Simulation summary

r²SCAN+rVV10 predicts that the band of the antisymmetric deformation of CH3 bonded to C (2 modes per cell) at the reacting site after the step O-H* + Hf(MeCp)2Me(OMe) → O-Hf(MeCp)Me(OMe)* + MeCpH on α-cristobalite SiO2(101) with 4.9 single silanols per nm² (1.6 nm² cell) (remark: such values missed their lab check in r2SCAN+rVV10; the product may have lower forms) has an intensity-weighted average harmonic wavenumber of 1484 cm⁻¹ and a harmonic wavenumber ν̃ of the deuterated analogue (D instead of H) of 1059 cm⁻¹.